Crystal; Case; Functional; Remark; Result
cod adsorbed on Rh(211); cod: 1,5-cyclooctadiene; r2SCAN+rVV10//rev-vdW-DF2; "the same calculation in rev-vdW-DF2 missed its lab check; the slab's lower magnetic state isn't used"; "adsorption energy (negative if bound) -3.17 eV; formation energy (against CH4(g) and H2(g)) 6.04 eV"
4H-carborundum; B substituting for C adjacent to a F interstitial, 4H polytype, charge +1, spin 1/2, on the quasi-cubic site of C, about Cs symmetry, nucleus: Si with 3 C at 1.87 to 1.90 Å and 1 B at 1.92 Å, 1.92 Å from the atom with the most spin, mean of 2 alike; DD-PBE0 on HSE06 geometries; the isotropic part lacks core polarization; "isotropic ²⁹Si hyperfine coupling a 11.7 MHz; axial ²⁹Si hyperfine coupling b (A∥ = a + 2b) -3.05 MHz"
HfO2 (polar orthorhombic Pca2₁) doped with Al on 6.25% of the cation sublattice and charge-balanced by vacancies on 1.56% of O sites; (111) epitaxial film, 0% biaxial strain, alloy modeled by one Hf30Al2O63 SQS; r²SCAN; not checked against measurements; "lattice constant a 5.250 Å; lattice constant b 5.009 Å; lattice constant c 5.038 Å"
electron-impact dissociative attachment of GeF4 gas forming GeF3 and F⁻; -; CCSD(T)//ωB97X-D3(BJ); not checked against measurements; thermochemical threshold energy at 0 K 2.09 eV
gas-phase reaction GeCl3(NiPr2) → GeCl3(NHiPr) + propene; -; transition-state theory on PBE0-D3(BJ); not checked against measurements; "log10 of the high-pressure rate constant in s⁻¹ (200 °C) -15.9; log10 of the high-pressure rate constant in s⁻¹ (300 °C) -10.7; log10 of the high-pressure rate constant in s⁻¹ (400 °C) -7.1"
H interstitial in 2:1:1 (In:Ga:Zn) amorphous In-Ga-Zn oxide; charge state +1, present as –OH, cation shell of O: Zn (2.06 Å), Ga (2.08 Å), In (2.12 Å), second O neighbor of H at 1.73 Å; r²SCAN; "a learned potential made the glass; this method's wavenumbers just missed their lab check"; "harmonic O-H stretch wavenumber 3089 cm-1; O-H bond length 0.997 Å; Bader charge of H 0.62 e"
gaseous Pd(CO)⁻; doublet, anion of: carbonylpalladium; ωB97X-D3(BJ); -; Pd-C distance 1.834 Å
Mg-Hf co-doped wurtzite GaN with 25% Mg and 25% Hf on the cation sites; fully relaxed, single Ga24Mg12Hf12N48 SQS, single domain; r²SCAN; not checked against measurements; "piezoelectric constant e33 2.31 C/m²; piezoelectric constant e31 -0.47 C/m²; piezoelectric constant e15 -0.23 C/m²; piezoelectric constant e31,f of a clamped film -1.90 C/m²"
gas-phase ion-pair formation e⁻ + dmamp → CH2NMe2⁻ + Me2CO⁺ + e⁻; parent molecule: 1-dimethylamino-2-methyl-2-propoxyl radical; PBE0-D3(BJ)//ωB97X-D3(BJ); not checked against measurements; thermochemical threshold energy at 0 K 9.71 eV
*CH2 → *CH + *H over W(110); -; RPBE//rev-vdW-DF2; -; activation barrier from the adsorbed reactant 0.15 eV
bare Mo(110); "reaction Hf(NMe2)4 → Hf(NMe2)3* + NMe2* (Hf(NMe2)4 = tetrakis(dimethylamido)hafnium) at a full inhibitor layer of ethanol (bound by EtOH → C2H5O* + ½ H2; 5.9 per nm²), less one molecule per cell,, 1.54 nm² cell"; r2SCAN+rVV10; "not checked against measurements; the inhibitors move aside, over an unknown barrier; the reference layer relaxed to a lower form"; "transition-state energy (relative to the separated reactants) 1.93 eV; activation barrier (from the adsorbed state) 2.59 eV; shift of the transition-state energy by the inhibitor (inhibited less uninhibited surface, each at its best site) 5.13 eV"
HfO2 (polar orthorhombic Pca2₁) doped with Er on 6.25% of the cation sublattice and charge-balanced by vacancies on 1.56% of O sites; one Hf30Er2O63 quasi-random supercell as a single-domain (111) film, equibiaxial strain of -2%, Voigt axes set with 1 on the long axis and 3 on the polarization vector counted from the fluorite structure; r2SCAN+rVV10; not checked against measurements; "elastic constant C11 434 GPa; elastic constant C22 414 GPa; elastic constant C33 403 GPa; elastic constant C23 143 GPa; elastic constant C13 145 GPa; elastic constant C12 184 GPa"